Computed values

Task: estimate the DFT-r2SCAN result for Cr₁₆Si₂Al₉ in #44 (middle pair).
Answer: density of states N(E) averaged over approximately EF ± 0.4 eV 0.708 states/eV per atom and defect–defect interaction energy (negative if attractive) -0.145 eV